Calculated properties

Q: What does HSE06 give for LaLuCu2O2Se2 (#99)?
A: The calculated bandgap energy is 2.13 eV.

Q: What does r2SCAN-L give for ordered Ba0.5Sr0.5Fe2PAs (#38)?
A: The calculated bandgap energy is 0.00 eV.

Q: What does DD-r2SCANH give for ordered Ba0.25Sr0.5Ca0.25O (#65)?
A: The calculated bandgap energy is 5.40 eV.

Q: What does HSE06 give for Ba3SrTa2O9 (P-3m1)?
A: The calculated bandgap energy is 4.94 eV.